formula & symmetry & theory & magnetic moment per atom [Bohr magnetons per atom] \\
\hline
AgHgSBr & Pmma & r2SCAN+rVV10 & 0.00 \\
monoclinic SrC2 & - & r2SCAN meta-GGA & 0.00 \\
Be1 Re1 Zr1 & Pnma & r2SCAN meta-GGA & 0.00 \\
Ba3 N3 Nb1 & P63/m & r2SCAN+rVV10 & 0.00 \\
F2 H4 N2 Sn1 & C2/m & HSE06+D3 & 0.00 \\
Hg1 Na1 Zn4 & P-6m2 & r2SCAN meta-GGA & 0.00 \\
O3 Y2 & Pbcn & r2SCAN meta-GGA & 0.00 \\
Mg1 Pd1 Sn1 & F-43m & r2SCAN meta-GGA & 0.00 \\
Cs1 Nb9 Se18 & C2/m & r2SCAN meta-GGA & 0.00 \\
C3 Ge2 Si1 & Cmc21 & r2SCAN meta-GGA & 0.00 \\
Na1 P1 S3 & R3c & r2SCAN meta-GGA & 0.00 \\
Ba2 Hf1 O4 & I4/mmm & r2SCAN+rVV10 & 0.00 \\
Cs1 Cu2 Rb1 Se2 & P21/m & r2SCAN+rVV10 & 0.00 \\
Au3 Cd4 Rh1 & P4/mmm & DFT-LDA & 0.00 \\
Sr2HgAs2 & Pmmn & r2SCAN+rVV10 & 0.00 \\
Ga2 S2 Tl1 & P-6m2 & r2SCAN+rVV10 & 0.00 \\
Ba1 Ce1 Cl3 F3 & P-6 & r2SCAN meta-GGA & 0.00 \\
BaSrS2 & R-3m & HSE06 hybrid DFT & 0.00 \\
GaCr3S6 & R3 & r2SCAN meta-GGA & 0.90 \\
La3 Sr1 Te2 & I4mm & DFT (PBE) & 0.00 \\
LiMgPtAl & F-43m & r2SCAN meta-GGA & 0.00 \\
B1 Ir1 Na1 & P4/nmm & r2SCAN meta-GGA & 0.00 \\
Hg4In7 & P4/mmm & r2SCAN meta-GGA & 0.00 \\
LiRhPd2Bi2 & P-3m1 & DFT (PBE) & 0.00 \\